h-BN in P63/mmc, C on N's site next to C on N's site, at the measured lattice, charge +1, spin 1/2, about C2v symmetry, nucleus: B with 2 N at 1.42 to 1.44 Å and 1 C at 1.54 Å, 1.54 Å from the atom with the most spin, mean of 2 alike by DD-PBE0 on HSE06 geometries -> isotropic ¹¹B hyperfine coupling constant -11.9 MHz, A_dip(¹¹B) (A∥ = A_iso + 2A_dip) 0.65 MHz, CQ(¹¹B) 4.13 MHz, Voronoi spin population of the atom 0.006 electrons